Formula & Symmetry & Case & Theory & O Bader charge q (ground state) [e] & Shift in the QTAIM atomic charge of O from its value in the defect-free crystal [e] \\
\hline
alpha-quartz SiO2 & P3221 & Ge on Si's site next to a vacancy of Si, charge 0, atom: O with 2 O at 1.45 to 1.46 Å, part of the defect & DFT-r2SCAN & -0.05 & 1.58 \\
monoclinic HfO2 & P21/c & tantalum interstitial, charge +1, atom: O with 1 Ta at 2.08 Å and 3 Hf at 2.12 to 2.19 Å, 2.1 Å from the defect & DFT-r2SCAN & -1.30 & -0.01 \\